First-principles data

Within transition-state theory on optB88-vdW//r2SCAN+rVV10, methoxo(methyl)bis(methylcyclopentadienyl)hafnium adsorbed on a full inhibitor layer of acetylacetone (enol) (bound by Hacac → C5H7O2* + ½ H2; 2.7 per nm²), less one molecule per cell, on bare (110) face of tungsten (1.48 nm² cell) (remark: not checked against measurements; with estimated vibrations) is found to have a Arrhenius activation energy of molecular desorption (250 °C) of 1.46 eV, a log10 of the rate constant of molecular desorption in s⁻¹ (150 °C) of 3.6, a log10 of the rate constant of molecular desorption in s⁻¹ (250 °C) of 7.0 and a log10 of the rate constant of molecular desorption in s⁻¹ (350 °C) of 9.2.

Within r2SCAN+rVV10, the reaction N-H* + B2H6 → N-B2H5* + H2 on a-Si2N2O surface with 1.7 NH2 nm⁻², 3.4 OH nm⁻² and 3.4 NH nm⁻² (1.18 nm² cell) (remark: its edge-sharing tetrahedra may be unusually reactive; one patch of a glass that a learned potential made; other bonds change too; the slab has a lower form) is found to have a length of the new B-N bond in the product of 1.43 Å.

The reaction Mg* + 2 F* + pyridine(g) → Mg vacancy + MgF2(py)(g) (py = pyridine) at a top Mg atom (originally bonded to 5 F) on MgF2(110) slab (1.58 nm² cell) was studied in r2SCAN+rVV10 (remark: not checked against measurements), where its overall reaction energy per atom removed equals 4.71 eV.

[Zn(OH)4]2- in aqueous media (tetrahedral, singlet) was studied in ωB97M-V/SMD//B3LYP-D4 with 12 explicit outer waters, where its mean total intrinsic atomic orbital charge on the outer waters equals -0.85 e.

A C atom (bonded to 4 C) of intact adsorbed dicobalt hexacarbonyl tert-butylacetylene on 0.25 ML O(fcc)/Ir(111)-(2×2) (coverage 0.98 per nm²) was studied in r2SCAN ΔSCF on r2SCAN+rVV10 geometries (remark: not checked against measurements; at best metastable, as a reacted form is lower), where its core-level C 1s binding-energy shift (relative to C bonded to 4 C in gaseous CCTBA, after adding the adsorbate-free surface's work function) equals -0.46 eV, its initial-state part of the C 1s shift (relative to C bonded to 4 C in gaseous CCTBA, after adding the adsorbate-free surface's work function) equals 0.96 eV and its final-state (screening) part of the C 1s shift (relative to C bonded to 4 C in gaseous CCTBA, after adding the adsorbate-free surface's work function) equals -1.42 eV.

the gas-phase dissociation In(O)Me⁻ → InMe + O⁻ was studied in ωB97M-V//ωB97X-D3(BJ) (remark: not checked against measurements), where its dissociation energy at 0 K equals 2.62 eV.

Within one-shot HSE06 on r2SCAN+rVV10 orbitals and geometries, a vacuum-separated ZrO2 (111) slab containing 5 cation layers and constructed from the monoclinic structure (space group P21/c) (with 1 NH3 taken up on each face per 49 Å² cell) (remark: not checked against measurements) is found to have a surface energy (mean of both faces, relative to the crystal and free NH3 at 0 K) of 0.84 J/m2, an energy relative to the bulk monoclinic (P21/c) phase and free NH3 at 0 K of 259.1 meV per cation and an energy change from the bare film (per NH3 taken up, negative if favorable) of -1.240 eV.

Within r2SCAN+rVV10, Pca2₁ HfO2 with 3.12% Ca on cation sites, compensated by vacancies on 1.56% of O sites (stress-free, one quasi-random Hf31CaO63 cell, uniform polarization reversal with oxygen crossing the cation planes, through Pbcm) is found to have a mean travel of the anions relative to the cations of 0.692 Å and an effective charge of an anion over its travel of -2.02 e.

Within HSE06 on r2SCAN geometries, an In atom (with a share of the trapped electrons; neighbours O at 2.04, 2.10 and 2.25 Å; nearest metal Zn at 2.83 Å; 1.65 Å from the defect) at an O vacancy (charge 0; the missing O was bonded to 2 In and 2 Zn; nearest metals In at 1.6 Å, Zn at 1.8 Å, Zn at 2.1 Å, In at 2.3 Å and Ga at 3.7 Å) in amorphous In-Ga-Zn oxide (In:Ga:Zn = 5:1:6) (remark: such values missed their lab check, which had only other elements; a learned potential made the glass) is found to have a quadrupole coupling C_Q of ¹¹⁵In of 337 MHz and a field-gradient asymmetry η of 0.73.

Within PBE0-D3(BJ)/SMD//B3LYP-D4 with 12 explicit outer waters, the complexation of aqueous TaO(OH)3(H2O)2 by C2H5NO2 to form Ta(C2H4NO2)(OH)4 plus 2 H2O (ligand, in any protonation state: acetohydroxamate) (remark: not checked against measurements, and ωB97M-V/SMD's mean absolute error on binding constants is 1.8 log units) is found to have a log10 of the equilibrium constant at 25 °C of 7.3.

Within harmonic transition-state theory on rev-vdW-DF2, the reaction Ti(cyclo[CCHCHCHCHCH])* → Ti* + cyclo[CCHCHCHCHCH]* on Si-terminated TiSi(210) (axes b < c < a) (remark: this method missed its lab check on barriers) is found to have a log10 of the forward rate constant in s⁻¹ (200 °C) of -9.7, a log10 of the forward rate constant in s⁻¹ (300 °C) of -5.6, a log10 of the forward rate constant in s⁻¹ (400 °C) of -2.7 and a log10 of the backward rate constant in s⁻¹ (300 °C, per site at unit coverages) of 10.8.

Within DFT-r2SCAN, the Al-decorated Σ13 [-111](431) symmetrical tilt boundary in fcc copper (substituting for Cu, 1.02 solute atoms per nm²) is found to have a shortest Al-Cu distance of 2.51 Å, a Bader charge of the Al solute of 1.50 e and an expansion normal to the boundary, relative to the clean one of 0.03 Å.

A C atom (in C2H6N; bonded to 3 H and N, and to La of the surface; C-N 1.45 Å, C-surface La 3.11 Å) of the adsorbed product of the step Hf(NMe2)4 → Hf(NMe2)3* + NMe2* on clean (0001) surface of hexagonal La2O3 (coverage 0.83 per nm²) was studied in r2SCAN on r2SCAN+rVV10 geometries (remark: the product may have lower forms), where its Bader charge of C (ground state) equals 0.35 e.

Within HSE06-D3(BJ)//r2SCAN+rVV10, the etch step (*Si)(*SiH)SiF2 + H2O(g) → (*SiH)SiF2(OH) + *SiH (H2O breaking the Si-Si back bond; once the site has reacted with 1 HF) on Si(110), with one H on each top Si atom (1.25 nm² cell) (remark: its k-points omit Γ, so the gap may be too wide) is found to have a calculated gap of the thin slab with its surface states (before the step) of 2.49 eV, a highest occupied level of the slab (before the step, relative to vacuum) of -5.75 eV, a lowest unoccupied level of the slab (before the step, relative to vacuum) of -3.26 eV, a calculated gap of the thin slab with its surface states (at the transition state) of 2.31 eV and a calculated gap of the thin slab with its surface states (with the products adsorbed) of 2.55 eV.

Within DFT-HSE06, Ca-doped wurtzite ZnO with Ca on 33.3% of cation sites (stress-free, one quasi-random Zn32Ca16O48 cell) (remark: the same calculation in r2SCAN+rVV10 missed its lab check) is found to have an optical permittivity perpendicular to c of 3.45 and an optical permittivity along c of 3.45.

gallium-doped tetragonal ZrO2 (space group P42/nmc) with Ga on 12.5% of its cation sites and compensating vacancies on 3.12% of its O sites (clamped to the polar phase's (001) plane at -2% biaxial strain, in its own lowest orientation, one quasi-random Zr28Ga4O62 cell) was studied in r2SCAN+rVV10 (remark: the tetragonal cell is distorted, and is tetragonal only on average), where its mean Born effective charge of Ga equals 3.36 e, its mean Born effective charge of Zr equals 5.33 e and its mean Born effective charge of O equals -2.62 e.

rutile TiO2 with 2 Al_Ti and 1 V_O per 8-f.u. cell (lowest arrangement found, (110) film clamped to the lattice of MoO2, space group P1, the ideal rutile cell's axes a ≤ b) was studied in PBEsol on r2SCAN+rVV10 geometries (remark: this method missed its lab check), where its optical permittivity along a equals 5.23, its optical permittivity along b equals 5.20 and its optical permittivity along c equals 6.42.

Within r2SCAN+rVV10, HfCp(NMe2)3 adsorbed on Co(0001), with a full layer of H in fcc hollows (coverage 1.19 per nm², intact) is found to have a deformation energy of the surface of 0.01 eV, a deformation energy of the adsorbate of 0.13 eV, an interaction energy of the deformed adsorbate and surface of -1.02 eV and a nonlocal dispersion term of the adsorption energy of -0.87 eV.

Within binary-encounter-Bethe (BEB) theory on Hartree-Fock orbitals with an ωB97M-V threshold, gaseous ZrOF (name: fluorooxozirconium) (remark: not checked against measurements; Hartree-Fock's electronic state may differ from DFT's) is found to have a peak total electron-impact ionization cross section of 6.75 Å² and an electron energy at the peak of the ionization cross section of 84 eV.

Within rev-vdW-DF2//r2SCAN+rVV10, the reaction Al-O-H* + HfCl4 → Al-O-HfCl3* + HCl (next cycle's ligand exchange; following O-H* + AlMe3 → O-AlMe2* + CH4 and then O-AlMe2* + H2O → O-AlMe(OH)* + CH4 and then O-AlMe(OH)* + H2O → O-Al(OH)2* + CH4; the grafted Al is bonded to one O and one OH of the surface) on α-cristobalite SiO2(101) with 4.9 Q3 silanols (single Si-OH) per nm² (1.63 nm² cell) (remark: r2SCAN+rVV10 missed its lab check on barriers) is found to have an activation barrier (from the adsorbed state) of 1.01 eV, a transition-state energy (relative to the separated reactants) of -0.50 eV, a reverse barrier (from the adsorbed products) of 0.01 eV and an overall barrier (largest rise from any state to a later one, desorption included) of 1.21 eV.

An In atom (bonded to 4 O; to 5 O without the defect; 2.44 Å from the defect) at an O vacancy (charge +2; the missing O was bonded to 2 In, 1 Ga and 1 Zn; nearest metals Ga at 2.1 Å, Zn at 2.4 Å, In at 2.4 Å, In at 2.6 Å and Ga at 3.2 Å) in a-InGaZnO (In:Ga:Zn = 2:1:2) was studied in DFT-r2SCAN (remark: such values missed their lab check, which had only other elements; a learned potential made the glass), where its quadrupole coupling C_Q of ¹¹⁵In equals -270 MHz and its field-gradient asymmetry η equals 0.51.

CH3F on the silicon-terminated PtSi(011) surface, Miller index referred to axes b < a < c was studied in RPBE//rev-vdW-DF2 (remark: the same calculation in rev-vdW-DF2 missed its lab check), where its adsorption energy (negative if bound) equals 0.08 eV and its formation energy (against CH4(g), HF(g) and H2(g)) equals 1.29 eV.

Within transition-state theory on r2SCAN+rVV10, a single Mo adatom on Ta(110) with Si in a quarter of its top layer (remark: not checked against measurements; the added element's arrangement is assumed) is found to have a rate per path of hopping in the easiest direction (25 °C) of 2.2e-18 s⁻¹, a rate per path of hopping in the easiest direction (100 °C) of 2.9e-12 s⁻¹, a rate per path of hopping in the easiest direction (250 °C) of 2.7e-05 s⁻¹ and a rate per path of hopping in the easiest direction (400 °C) of 0.20 s⁻¹.

Within HSE06 on r2SCAN geometries, an O atom (bonded to 1 In and 2 Ga at 1.82 to 2.25 Å) in a-InGaZnO (In:Ga:Zn = 2:2:1) (defect-free, quenched sample 4) (remark: such values missed their lab check; a learned potential made the glass) is found to have a quadrupole coupling C_Q of ¹⁷O of 6.34 MHz.